| Formula | Symmetry | System | Method | Heat of formation [eV per atom] |
|---|---|---|---|---|
| Li2TeO3 | C2/c | - | r2SCAN+rVV10 | -1.80 |
| Lu2ZrSb2 | Pnma | - | r2SCAN+rVV10 | -0.88 |
| cubic antiperovskite Sr3AsN | - | - | r2SCAN+rVV10 | -1.11 |
| Li2BaSiSe4 | I-42m | - | r2SCAN | -1.43 |
| Ba4Mg3Ge20 | Pm-3n | - | r2SCAN | -0.32 |
| YCdSb | P4/nmm | - | r2SCAN | -0.74 |
| YMgSn | Pnma | - | r2SCAN | -0.64 |
| TaO2(CNO) | P4mm | - | r2SCAN+rVV10 | -1.24 |
| KHg(CO3)F | P-6 | - | r2SCAN | -1.60 |
| Re2Pt2B | P63/mmc | - | r2SCAN | -0.20 |
| Nb8Pd | Fmmm | - | PBEsol | -0.07 |
| AgPO3 | P212121 | no spin | r2SCAN+rVV10 | -1.71 |